At the r2SCAN+rVV10 level, ZnCd₂SrSe₄ in I4̄ shows a volume per atom of 29.4 Å^3/atom.
At the r2SCAN+rVV10 level, CsBe4P3 in P4/mmm shows a phononic thermal conductivity κph parallel to the crystallographic a axis at room temperature from the BTE at the r2SCAN level of 14.07 W/m-K, a phonon thermal conductivity along b at room temperature from r²SCAN Boltzmann transport calculations of 14.07 W/m-K, a c-axis lattice thermal conductivity at room temperature from the Boltzmann transport equation with r2SCAN of 3.67 W/m-K, a r2SCAN BTE mean free path Λ50 at 50% thermal conductivity accumulation at room temperature of 14.4 nm, an isotropic average of the lattice thermal conductivity tensor at room temperature without isotopic disorder (phonon Boltzmann equation, r2SCAN meta-GGA) of 10.60 W/m-K and a 4ph scattering rate Γ_4ph normalised by the total rate for heat-carrying modes at room temperature (BTE with r2SCAN force constants) of 10.1 %.
At the r2SCAN level, Al₂CaSb₂O₇ in R3̄ (temperature: 300) shows a c-axis lattice thermal conductivity at room temperature from the Boltzmann transport equation with r2SCAN of 4.21 W/m-K.
According to HSE06, AgNaO in I4/mmm has a calculated smallest direct gap of 2.64 eV.